Calculations on a suspended (10-10)-oriented film, 1.9 nm in thickness, of hexagonal Os [P6_3/mmc, #194] (16 atomic layers, both faces Os-terminated and cut 0.79 Å above the next layer) with r2SCAN (remark: this method missed its lab check on elements' work functions; magnetic here, unlike the bulk, perhaps spuriously) yield a workfunction ϕ of 5.12 eV.

Calculations on the clean Cu(110) surface after uptake of 11.2 H atoms/nm² (0.72 nm² cell) with RPBE//r²SCAN+rVV10 (remark: r2SCAN+rVV10 missed its lab check on level shifts) yield a vacuum level relative to the Fermi level of 4.99 eV and a shift in work function (ΔΦ) caused by the surface modification of 0.69 eV.

With r²SCAN+rVV10, we obtain for a full inhibitor layer of methoxytrimethylsilane (bound by SiMe3(OMe) → SiC4H11O* + ½ H2) on bare Mo(110) (1.54 nm² cell, 2.6 molecules per nm²) an electronic work function (eWF) of 2.72 eV.

With PBEsol on rescaled r²SCAN geometries, we obtain for an isolated [110] nanowire with a diameter of 1.28 nm, made of cubic W [Im-3m, #229] (36 atoms per repeat) (remark: this method missed its lab check on elements' work functions) a workfunction ϕ of 4.28 eV.

Calculations on one Re adatom on unsupported graphene with a four-atom hole (a C and its three first neighbours) whose 6 dangling bonds are each passivated by one H (where it lands, in a periodic sheet of 74 atoms) with r²SCAN+rVV10 yield a work function on the adatom side of the sheet of 4.14 eV.

Calculations on an adlayer of NO on Al/Ni-terminated NiAl(110) (0.94 nm² cell) with rev-vdW-DF2 (remark: the surface itself rearranges) yield a surface work function at 8.5 adsorbates/nm² of 6.20 eV and a mean Bader charge per adsorbate at 8.5 per nm² of -1.53 e.

With rev-vdW-DF2//r²SCAN+rVV10, we obtain for initially bare CoSi2(111), ending in a Si-Co-Si trilayer, after adsorbing 16.4 H per nm² (1.10 nm² cell) a vacuum level relative to the Fermi level of 4.73 eV and a shift in work function (ΔΦ) caused by the surface modification of -0.57 eV.

Calculations on a pseudomorphic Zr overlayer on W(100) (1 monolayer) with r²SCAN+rVV10 (remark: the slab's magnetism may be an artefact) yield a vacuum level relative to the Fermi level of 4.12 eV, a nearest-neighbour distance between first-layer atoms and substrate W atoms of 2.84 Å, a first-layer Bader charge per atom of 0.81 e, a layer-resolved Hirshfeld spin moment per atom of the top layer, absolute value of 0.01 Bohr magnetons and a top-layer d-band center, ε_d − E_F of 1.32 eV.

With rev-vdW-DF2, we obtain for an adlayer of NO on Ru(10-15) (1.35 nm² cell) a surface work function at 0.7 adsorbates/nm² of 4.94 eV, a mean Bader charge per adsorbate at 0.7 per nm² of -1.08 e, a surface work function at 3.0 adsorbates/nm² of 5.49 eV, a mean Bader charge per adsorbate at 3.0 per nm² of -0.78 e, a surface work function at 4.4 adsorbates/nm² of 5.68 eV and a mean Bader charge per adsorbate at 4.4 per nm² of -0.64 e.

With r2SCAN, we obtain for a free-standing 0.83 nm thick (010) film of NiSi [Pnma] (5 atomic layers) (remark: this method missed its lab check on elements' work functions) a workfunction ϕ of 4.88 eV.

Calculations on a suspended (0001)-oriented film, 2.97 nm in thickness, of hexagonal Co [P6_3/mmc, #194] (15 atomic layers) with r²SCAN on rescaled PBEsol geometries (remark: this method missed its lab check on elements' work functions) yield a workfunction ϕ of 4.91 eV.

With rev-vdW-DF2, we obtain for an adlayer of vtms on Al-terminated θ-CuAl2(001) (1.46 nm² cell, vtms: vinyltrimethylsilane, SiC5H12) a surface work function at 0.7 adsorbates/nm² of 4.01 eV, a mean Bader charge per adsorbate at 0.7 per nm² of -1.40 e, a surface work function at 1.4 adsorbates/nm² of 3.97 eV, a mean Bader charge per adsorbate at 1.4 per nm² of -1.40 e, a surface work function at 2.1 adsorbates/nm² of 3.94 eV and a surface work function at 2.7 adsorbates/nm² of 3.92 eV.